Simulation summary

Within SOGGA, In$_{2}$Ga$_{2}$AsP$_{3}$ (R3m) (at 0.5 gigapascals) is found to have a volume per atom of 23.1 Å3/atom.
ZrTiGe (P4/nmm) was studied in r2SCAN+D3(BJ), where its average DOS within approximately ±0.4 eV of the Fermi level equals 0.760 states/eV per atom.
RbNaTeCl$_{6}$ (P312) (uniaxial [1$\bar{1}$00] strain of -3.6%) was studied in GGA-PBEsol, where its total energy per atom referenced to zero strain equals 1.163 meV/atom and its uniaxial stress (tension positive) equals -0.304 GPa.
Within r²SCAN, KRbLiVTe4 (I-4) is found to have a hole conductivity effective mass (directional harmonic mean) of 1.970 mₑ.
Within HSE12s, Sc$_{3}$Ir$_{3}$Co$_{3}$Al$_{2}$In (Imm2) is found to have a volume per atom of 14.5 Å3/atom.
Within DD-r2SCANH, In2AlGaP3As (Cm) (+1% biaxial strain in the (010) plane, other dimensions held) is found to have a computed min. direct gap of 1.768 eV.
Ti$_{3}$ReNi$_{2}$ (P4/mmm) (uniaxial [100] strain of -1.5%) was studied in MACE-MPA-0 (machine-learned potential), where its min. optical phonon freq. at Γ (imag. as negative) equals 74.93 cm⁻¹.
Ag$_{2}$NaTa$_{3}$O$_{9}$ (P$\bar{3}$m1) was studied in MACE-MPA-0+D3(BJ) (machine-learned potential), where its formation enthalpy equals -2.38 eV atom⁻¹.